First-principles data

r2SCAN+rVV10 predicts that the clean Ni(111) surface after uptake of 9.6 Cl atoms/nm² (0.62 nm² cell) (remark: from a provisional projection) has a back-bond strength as mean ICOHP before modification, Ni–Ni bonds that stay intact at surface Ni bonding to 1 added Cl of -1.09 eV and a ⟨ICOHP⟩ of intact Ni–Ni backbonds, after modification, surface Ni with 1 added Cl of -1.04 eV.
r2SCAN+rVV10 gives O adsorbed on clean NiAl(110), coverage 13.0 nm⁻² (0.92 nm² cell) (remark: a rebuilt layer, which a real surface needn't reach; from a provisional projection; r2SCAN+rVV10's magnetism here may be an artefact) a baseline mean ICOHP per surviving Al–Ni back bond, prior to modification, surface Al that goes on to bond 1 added O of -1.40 eV and a ⟨ICOHP⟩ of intact Al–Ni backbonds, after modification, surface Al with 1 added O of -1.65 eV.